Formula & Symmetry & Functional & Result \\
\hline
C$_{13}$H$_{12}$N$_4$O$_2$ & P$\bar{1}$ & r²SCAN+rVV10 & mean Bader basin volume (C) 9.8 Å³; mean Bader basin volume (H) 5.4 Å³; mean Bader basin volume (O) 16.6 Å³; mean Bader basin volume (N) 13.8 Å³ \\
Na$_3$Tl$_3$CrBr$_8$ & C2/m & r²SCAN+U+rVV10 & mean Bader basin volume (Na) 9.6 Å³; mean Bader basin volume (Tl) 32.4 Å³; mean Bader basin volume (Cr) 13.1 Å³; mean Bader basin volume (Br) 39.0 Å³ \\
Ho$_2$Fe$_3$Si$_5$ & P4/mnc & r2SCAN & mean Bader basin volume (Ho) 14.7 Å³; mean Bader basin volume (Fe) 12.7 Å³; mean Bader basin volume (Si) 15.3 Å³ \\
CrFe$_2$Ni$_6$ & Fmmm & r2SCAN & mean Bader basin volume (Cr) 9.9 Å³; mean Bader basin volume (Fe) 10.7 Å³; mean Bader basin volume (Ni) 11.3 Å³ \\
Y5CuGa4 & P4/mmm & r2SCAN & mean Bader basin volume (Y) 17.1 Å³; mean Bader basin volume (Cu) 25.3 Å³; mean Bader basin volume (Ga) 28.2 Å³ \\
BaY$_2$In$_3$ & P4/mmm & r2SCAN & mean Bader basin volume (Ba) 29.9 Å³; mean Bader basin volume (Y) 18.8 Å³; mean Bader basin volume (In) 37.5 Å³ \\
Co$_3$RuIr$_{12}$ & P4/mmm & r2SCAN & mean Bader basin volume (Co) 9.3 Å³; mean Bader basin volume (Ru) 12.2 Å³; mean Bader basin volume (Ir) 14.9 Å³ \\
LiTlNpS$_3$ & Cmcm & r2SCAN & mean Bader basin volume (Li) 3.4 Å³; mean Bader basin volume (Tl) 31.3 Å³; mean Bader basin volume (Np) 19.3 Å³; mean Bader basin volume (S) 31.1 Å³ \\
Rb$_2$InSnBr$_5$ & Cmc2$_1$ & r²SCAN+rVV10 & mean Bader basin volume (Rb) 29.5 Å³; mean Bader basin volume (In) 34.0 Å³; mean Bader basin volume (Sn) 23.4 Å³; mean Bader basin volume (Br) 40.7 Å³ \\
MgPtAu$_4$ & C2/c & r2SCAN & mean Bader basin volume (Mg) 5.5 Å³; mean Bader basin volume (Pt) 19.2 Å³; mean Bader basin volume (Au) 19.2 Å³ \\
TaNb$_2$Zn & P4/mmm & r2SCAN & mean Bader basin volume (Ta) 18.3 Å³; mean Bader basin volume (Nb) 16.9 Å³; mean Bader basin volume (Zn) 16.0 Å³ \\
Ti$_3$ZnC & Pm$\bar{3}$m & r2SCAN & mean Bader basin volume (Ti) 11.2 Å³; mean Bader basin volume (Zn) 23.8 Å³; mean Bader basin volume (C) 13.9 Å³ \\
Sr2CaAl2Ge2 & Immm & r2SCAN & mean Bader basin volume (Sr) 21.8 Å³; mean Bader basin volume (Ca) 16.3 Å³; mean Bader basin volume (Al) 19.3 Å³; mean Bader basin volume (Ge) 43.9 Å³ \\
NbO(N$_2$H$_6$)F$_5$·H$_2$O & Pnma & r²SCAN+rVV10 & mean Bader basin volume (N) 10.8 Å³; mean Bader basin volume (H) 1.9 Å³; mean Bader basin volume (Nb) 8.9 Å³; mean Bader basin volume (O) 16.2 Å³; mean Bader basin volume (F) 14.8 Å³ \\
Hf$_2$AgIn$_3$ & P4/mmm & r2SCAN & mean Bader basin volume (Hf) 18.6 Å³; mean Bader basin volume (Ag) 19.7 Å³; mean Bader basin volume (In) 22.7 Å³ \\
Zr$_2$Mo$_4$Zn$_3$C$_3$ & C2/c & r2SCAN & mean Bader basin volume (Zr) 14.5 Å³; mean Bader basin volume (Mo) 14.5 Å³; mean Bader basin volume (Zn) 16.6 Å³; mean Bader basin volume (C) 10.2 Å³ \\
Li$_6$NICl$_2$ & C2/m & r2SCAN & mean Bader basin volume (Li) 3.9 Å³; mean Bader basin volume (N) 33.9 Å³; mean Bader basin volume (I) 53.9 Å³; mean Bader basin volume (Cl) 37.1 Å³ \\
Pb$_2$As$_2$O$_7$ & C2/m & r2SCAN & mean Bader basin volume (Pb) 23.3 Å³; mean Bader basin volume (As) 8.0 Å³; mean Bader basin volume (O) 17.0 Å³ \\
ordered Na$_{0.5}$Li$_{0.5}$ZnCl$_3$ & C2/c & r²SCAN+rVV10 & mean Bader basin volume (Na) 8.7 Å³; mean Bader basin volume (Li) 3.8 Å³; mean Bader basin volume (Zn) 12.6 Å³; mean Bader basin volume (Cl) 31.0 Å³ \\
Rh$_2$CrSn & I4/mmm & r2SCAN & mean Bader basin volume (Rh) 17.3 Å³; mean Bader basin volume (Cr) 10.6 Å³; mean Bader basin volume (Sn) 15.4 Å³ \\
TiTa$_6$Rh & Amm2 & r2SCAN & mean Bader basin volume (Ti) 10.9 Å³; mean Bader basin volume (Ta) 17.7 Å³; mean Bader basin volume (Rh) 20.2 Å³ \\
Ti2In & I4/mmm & r2SCAN & mean Bader basin volume (Ti) 15.1 Å³; mean Bader basin volume (In) 25.4 Å³ \\
Sr4Mg6F19 & I23 & r2SCAN & mean Bader basin volume (Sr) 17.9 Å³; mean Bader basin volume (Mg) 4.4 Å³; mean Bader basin volume (F) 15.0 Å³ \\
Ba$_5$Ru$_2$O$_{10}$ & P6$_3$/mmc & r2SCAN & mean Bader basin volume (Ba) 23.2 Å³; mean Bader basin volume (Ru) 9.7 Å³; mean Bader basin volume (O) 14.1 Å³ \\